Formula & Symmetry & Case & Functional & Remark & Principal ¹¹⁵In hyperfine value (smallest in size) [MHz] & Principal ¹¹⁵In hyperfine value (middle in size) [MHz] & Principal ¹¹⁵In hyperfine value (largest in size) [MHz] \\
\hline
bixbyite In2O3 & Ia-3 & complex of Mo incorporated on the In sublattice and an O self-interstitial, charge 0, spin 1/2, on the In site with 6 O at a mean 2.19 Å, about C1 symmetry, nucleus: In with 6 O at 2.12 to 2.22 Å, 3.66 Å from the atom with the most spin & hybrid DFT (HSE06) & rough, as it's sensitive to the k-mesh; the isotropic part lacks core polarization & 37.6 & 38.0 & 44.1 \\